| compound | symmetry | system | functional | remark | result |
|---|---|---|---|---|---|
| c-BN | - | oxygen–vacancy complex (O(N)–V(B)), charge -1, spin 1/2, about Cs symmetry, nucleus: O with 3 B at 1.52 Å, part of the defect, 2.82 Å from the atom with the most spin | HSE | - | smallest-magnitude principal value of the ¹⁷O hyperfine tensor 2.16 MHz; ¹⁷O HFC principal value A_ii (second largest in magnitude) 3.59 MHz; ¹⁷O principal hyperfine coupling constant (largest in magnitude) 3.80 MHz; core-polarisation term of the isotropic ¹⁷O HFCC 0.20 MHz |
| ZrHfO4 | Pc | carbon–fluorine complex (C(O)–F(O)), polar orthorhombic phase, Hf and Zr in alternate (001) planes, charge -2, spin 1/2, on the O site with 1 Hf and 2 Zr at a mean 2.11 Å and the O site with 2 Hf and 2 Zr at a mean 2.19 Å, about C1 symmetry, nucleus: Zr with 7 O at 2.08 to 2.22 Å, 3.31 Å from the atom with the most spin | PBEsol on HSE06 geometries | hardly checked against measurements for such a metal; much of the isotropic part may be the PAW potential's error; the isotropic part is numerically unsure by about 3 MHz; the orbital term is left out, and may be large; the isotropic part lacks core polarization | ⁹¹Zr isotropic hyperfine coupling constant 22.5 MHz |
| F_S in freestanding 1L WS2 (2H phase, biaxial strain ε = +2%) | - | - | r2SCAN+rVV10 | not checked against measurements | neutral formation energy with elemental references F2 gas and α-sulfur -0.17 eV |
| pristine (-111) facet of m-HfO2 | - | N atom (bonded to 2 C and Zr; one of 2 alike) of intact adsorbed Zr(NMe2)4, adsorbate coverage of 0.76 per nm² | r2SCAN ΔSCF on r2SCAN+rVV10 geometries | not checked against measurements | N 1s core-level shift relative to N bonded to 2 C and Zr in gas-phase Zr(NMe2)4 -0.41 eV; ΔE_B(N 1s), initial-state part (vs. N bound to 2 C and Zr in gas-phase Zr(NMe2)4) 0.53 eV; final-state component of the N 1s XPS shift relative to N with 2 C and Zr neighbors in gaseous tetrakis(dimethylamido)zirconium -0.94 eV |
| sublimation Ag2(C10H19N2)2(s) → Ag2(C10H19N2)2(g) (C10H19N2 has SMILES CC(C)(C)N=C1CCC(C)(C)[N-]1) | - | molecular solid, P21/c, 2 f.u. per primitive cell | rev-vdW-DF2 | this method missed its lab check on differences between like compounds; probably too high, as the crystal has no thermal expansion or disorder; a very soft mode may overstate the entropy and pressure | solid-to-vapor entropy change at 1 bar and 298 K 246 J/(mol K) |
| reaction Ni(CH2CHCH2)Cp(g) + 2 SiH4(g) → NiSi2(s) + CpH(g) + 3/2 C2H2(g) + 9/2 H2(g) | - | - | ωB97M-V with measured sublimation enthalpies and rev-vdW-DF2's formation energy of the solid | this method missed its lab check | enthalpy of reaction at 298 K 0.61 eV |
| substitutional Zn on Ru sites at the Σ3 (111)[1-10] STGB in CsCl-structured RuAl | - | with 1.62 solute atoms per square nanometre | r²SCAN | - | shortest Zn–Ru interatomic distance 2.46 angstrom; shortest Zn–Al interatomic distance 2.53 angstrom; QTAIM (Bader) atomic charge of the Zn solute -0.50 e; extra boundary-normal displacement of the grains compared with the clean boundary (positive = expansion) 0.02 angstrom |
| diffusion of the interstitial H along the coincidence interface of tetragonal MoSi2(110) with Ru(0001) | - | matched at 7:19 surface cells, rotated by 4.2°, Ru strained by 1.6% and 1.3% | GGA-PBEsol | the same calculation in r2SCAN missed its lab check; an idealized interface | segregation energy of the defect from the MoSi2 lattice interior (negative = trapped at the boundary) -0.94 eV |
| MgZnO2, Pmc2₁ phase, with 12.5% of Zn replaced by W (2.6 × 10^21 cm^-3) | - | ordered alloy, periodic neutral dopants, undoped r2SCAN lattice, site symmetry m, no SOC | r²SCAN | not checked against measurements; the host is distorted throughout the cell; another form is close in energy, and other methods may prefer it; the conduction band edge is ill-defined | doping-induced shift of the lowest sublevel of the split conduction band edge (majority spin) -1.558 eV; spectral weight of the lowest sublevel of the split conduction band edge (majority spin) 33 %; dopant-induced energy shift of the second-lowest level arising from conduction-band-edge splitting in the majority-spin channel -0.112 eV; spectral weight of the second-lowest level into which the conduction band edge splits, majority spin 8 %; majority-spin shift of the third-lowest conduction-band-edge sublevel upon doping 1.481 eV; share of spectral weight in the third-lowest sublevel of the split CBM, majority spin 42 % |
| C6H6 adsorbed on Si/Ti-terminated C54-TiSi2(131) (axes a < b < c) | - | - | rev-vdW-DF2 | - | vibrational zero-point energy change accompanying adsorption 0.02 eV; q_ads (Bader) -0.35 e; work-function difference between the surface with and without the adsorbate, one adsorbate per 1.11 nm² -0.53 eV; highest harmonic vibrational frequency of the adsorbate 3099 cm^-1 |
| amorphous InGaZnO4 surface with 6.9 OH groups per nm² | - | band of the In-O stretch of O bonded to two Ga and In (mixed with the Ga-O stretch of O bonded to two Ga and In; skeletal bend at Ga bonded to five O; one mode per cell) at the reacting site before the step O-GaMe2* + H2O → O-GaMe(OH)* + CH4 (earlier: GaMe3 binds at O-H and loses Me as CH4), supercell cross-section 1.2 nm² | r2SCAN+rVV10 | one small patch, and a learned potential made the glass | bond length averaged over the stretching bonds 2.070 angstrom; Cartesian IFC between the bonded atoms in the bond direction 9.4 eV/Å²; contribution of the assigned motion to the band 26 % |
| aqueous Si-O scission with NH2O⁻ as the etching species (Si(OSiH3)2(OH)-OSiH3 cluster for SiO2) | - | 3 additional explicit waters, etchant concentration 1 mol/L, associative mechanism, alternative to the lowest-energy path located | ωB97M-V/C-PCM//B3LYP-D4 | this method missed its lab check | overall free-energy barrier ΔG‡ (25 °C, largest climb from the reactants or any earlier minimum) 89.1 kJ mol⁻¹ |